{"compound": "LuInOS", "space_group": "Cmme", "method": "r²SCAN", "atomic volume [A^3/atom]": 19}
{"compound": "Si5CGe4", "space_group": "I-4m2", "system": "under 3 GPa pressure", "method": "r²SCAN", "change in cell volume [%]": -2.872}
{"compound": "ordered Cd0.75Hg0.25S", "space_group": "P3m1", "method": "RS-DDH", "calculated E_g (direct) [eV]": 1.669}
{"compound": "SrAuPtSi2", "space_group": "I-4m2", "system": "on the lattice of SrAuCuSi2", "method": "r²SCAN", "room-temperature resistivity [μΩ·cm]": 29}
{"compound": "V5Mo3", "space_group": "P4/mmm", "method": "MACE-MPA-0 (machine-learned potential)", "elastic stiffness constant C44 [GPa]": 29.71, "Poisson's ratio (Hill)": 0.398, "speed of sound (longitudinal, polycrystalline) [km s⁻¹]": 6.254, "v_t (polycrystal) [km s⁻¹]": 2.579, "elastic Debye temperature θ_D [K]": 357.8}
{"compound": "ordered BeSnP1.5As0.5", "space_group": "C2", "system": "ε_biax = -1.2% in the (001) plane", "method": "PBEsol", "atomic volume [A^3/atom]": 20}
{"compound": "ordered AlTe0.75S0.25", "space_group": "Cm", "method": "HSE06+D3(BJ)", "atomic volume [A^3/atom]": 27}
{"compound": "B4P2AsSb", "space_group": "Pmm2", "system": "under 10 GPa pressure", "method": "PET-OMAD-S (machine-learned potential)", "atomic volume [A^3/atom]": 13}
{"compound": "Ir5Al4Ge", "space_group": "P4/mmm", "system": "uniaxial strain ∥ [110]: +2%, transverse dimensions constant", "method": "HSE06", "elastic strain energy [meV atom⁻¹]": 6.646, "uniaxial stress (tension positive) [GPa]": 7.566}
{"compound": "Ca2IrCdC", "space_group": "P4/mmm", "method": "PET-OMat-S (machine-learned potential)", "G_H [GPa]": 40.94, "isotropic Young's modulus in the Voigt–Reuss–Hill (VRH) scheme [GPa]": 103.7, "elastic stiffness constant C11 [GPa]": 125.7, "elastic stiffness constant C12 [GPa]": 8.09, "elastic stiffness constant C13 [GPa]": 33.73, "elastic stiffness constant C33 [GPa]": 352.2}
{"compound": "Pb4ZnCuO6", "space_group": "C2/m", "system": "same cell size and shape as Ba4ZnCuO6", "method": "r²SCAN", "magnetization M [μB/atom]": 0.1}
{"compound": "magnesium aluminum oxide spinel", "space_group": "Fd-3m", "system": "ε_biax = -3% in the (110) plane", "expt.": "unstrained MgAl2O4 (spinel, Fd-3m): thermal conductivity = 15.1 W/(m K) (ceramic)", "method": "r²SCAN", "softest optical mode frequency at q = 0 (negative if unstable) [cm-1]": 259.6, "κ_l,avg (300 K) [W m-1 K-1]": 45.29, "Tr(κ_L)/3 at 300 K with zero isotopic mass variance [W m-1 K-1]": 45.92}